Computed values

According to DD-RSH-CAM, Ru on Al's site in CuAu-ordered GaAlAs2 in P-4m2 (an ordered alloy) (remark: less sure for a partly filled d or f shell) has a donor level (+/0) above E_v of 0.81 eV, a donor level (+/0) below E_c of 1.22 eV, an acceptor level (0/−) above E_v of 1.26 eV, an acceptor level (0/−) below E_c of 0.77 eV, a double acceptor level (−/2−) above E_v of 1.66 eV and a double acceptor level (−/2−) below E_c of 0.38 eV.
At the PBE0-D3(BJ) level, gaseous Co(dmamp)2 (dmamp: 1-dimethylamino-2-methyl-2-propoxo) shows an energy of the quartet relative to the doublet of 10.9 kJ/mol.
According to HSE06, O on N's site next to P on Si's site in beta-Si3N4 in P63/m (in its lowest form at each charge) (remark: not checked against measurements) has a defect level E(0/-2) − E_v, hydrostatic strain with ΔV/V₀ = -1.5% of 4.592 eV, a defect level E(0/-2) − E_v, hydrostatic strain with ΔV/V₀ = +1.5% of 4.469 eV, a defect level E(0/-2) − E_v, (001) biaxial strain of -2% of 4.491 eV, a defect level E(0/-2) − E_v, (001) biaxial strain of +2% of 4.549 eV, an ε(0/-2) − E_VBM for the lowest-energy orientation under [100] uniaxial stress at -1% strain of 4.536 eV and an ε(0/-2) − E_VBM for the lowest-energy orientation under [100] uniaxial stress at +1% strain of 4.547 eV.
According to harmonic transition-state theory on r²SCAN+rVV10//rev-vdW-DF2, cleavage of hydrogen from surface-bound CH₃CH₂C, with CH₃CHC and H both staying adsorbed, on Al₃Ti(110) terminated by aluminum (remark: the same calculation in rev-vdW-DF2 missed its lab check on barriers) has a log₁₀ of the forward rate constant k_f (s⁻¹) at 200 °C of 7.9, a log₁₀ of the forward rate constant k_f (s⁻¹) at 300 °C of 8.7, a log₁₀ of the forward rate constant k_f (s⁻¹) at 400 °C of 9.3 and a log10 of the site-normalized backward rate constant in s⁻¹ at unit coverages, 300 °C of 10.3.
According to optB88-vdW//rev-vdW-DF2, the reaction cyclo[CH2CH2CH2CHCH2CH2CHCH]* → cod* + H* on Al-terminated θ-CuAl2(001) (cod: 1,5-cyclooctadiene) (remark: not checked against measurements) has a reaction energy with each species adsorbed separately of 0.48 eV.
According to DD-r²SCAN, Be_{Si} in 4H-SiC in #186 (at a hexagonal (h) Si lattice site, total spin moment 2 μB in the 0 charge state and 1 μB in the -1 charge state) (remark: the spin is unsure; the carrier changes its orbital on the way; from an extrapolated curve; such barriers missed their lab check, and real ones can be far lower) has a classical activation energy for hole capture at charge -1, from the CC diagram of 0.03 eV and a Marcus barrier for hole capture in charge state -1 of 0.00 eV.
According to r²SCAN-D4/SMD//B3LYP-D4, the cleavage by aqueous OH⁻ of the Si–O bond in the PSG cluster model Si(OH)₃-OPO(OH)₂ (3 extra explicit H2O, [etchant] = 1 M, associative pathway) (remark: this method missed its lab check; the change with temperature is unreliable) has a per-bond log10 TST rate (rate in s⁻¹) for 1 M etchant at T = 80 °C of 5.9.
At the LAK ΔSCF on r²SCAN geometries level, an In atom (with a share of the trapped electrons; neighbours O at 2.17, 2.20, 2.38 and 2.52 Å; nearest metal Zn at 2.80 Å; 1.74 Å from the defect) at an O vacancy (charge 0; the missing O was bonded to 1 In, 1 Ga and 2 Zn; nearest metals Zn at 1.7 Å, In at 1.7 Å, Ga at 2.0 Å, Zn at 2.4 Å and Zn at 3.5 Å) in amorphous In-Ga-Zn oxide (In:Ga:Zn = 2:1:3) (remark: not checked against measurements; a learned potential made the glass; it may ionize in a larger cell; includes a lasting rearrangement of the glass) shows a ΔE_B(In 3d) with respect to the pristine-film In average of -0.48 eV.
At the r²SCAN ΔSCF on r²SCAN+rVV10 geometries level, a C atom (in C7H12NOZr; bonded to H, 2 C and Zr; one of 5 alike) of the adsorbed product of the step O-Zr(C5H5)(NMe2)2* + H2O → O-Zr(C5H5)(NMe2)(OH)* + HNMe2 (earlier: ZrCp(NMe2)3 binds at O-H and loses NMe2 as HNMe2) on hydroxylated monoclinic ZrO2(-111), with 4.5 bridging OH per nm² (coverage 0.75 per nm²) (remark: not checked against measurements; the product may have lower forms) shows a core-level C 1s binding-energy shift (relative to C bonded to H, 2 C and Zr in gaseous ZrCp(NMe2)3) of -0.38 eV, an initial-state part of the C 1s shift (relative to C bonded to H, 2 C and Zr in gaseous ZrCp(NMe2)3) of 0.41 eV and a final-state (screening) part of the C 1s shift (relative to C bonded to H, 2 C and Zr in gaseous ZrCp(NMe2)3) of -0.79 eV.
At the scalar-relativistic r²SCAN level, an isolated neutral K–Ag atom pair (energies in the center-of-mass system, collision at zero impact parameter, lowest state found) (remark: not checked against measurements) shows a distance of closest approach at 1000 eV of 0.585 Å and a distance of closest approach at 3000 eV of 0.3979 Å.
At the DD-r²SCAN level, Irᵢ in wurtzite GaN in #186 (net spin moment: 1 μB for charge 0, 0 μB for charge -1) shows an acceptor level (0/−) above E_v of 2.83 eV and an acceptor level (0/−) below E_c of 0.86 eV.
According to HSE06 (partly with r²SCAN force constants) + T-matrix and Boltzmann transport, Sc_{In} in zinc-blende InAs in #216 (defect charge q = 0, n_def = 1 × 10^20 cm^-3, T = 300 K, RTA solution) (remark: the same calculation in r2SCAN missed its lab check) has a 50% accumulation frequency of the lattice thermal conductivity of 0.98 THz and a phonon mean free path ℓ at which the normalised accumulated κ is 50% of 380 nm.